Computed values

Calculations on petedunnite (CaZnSi$_{2}$O$_{6}$) (#15) with r2SCAN meta-GGA yield a strength of the strongest infrared line of 1070 km/mol per formula unit, a strength per volume of all the infrared lines of 63.60 km/mol per Å³, a share of the strongest infrared line in the strength of all of 15 % and a highest vibration at Γ, without the longitudinal shift of 1051 cm⁻¹.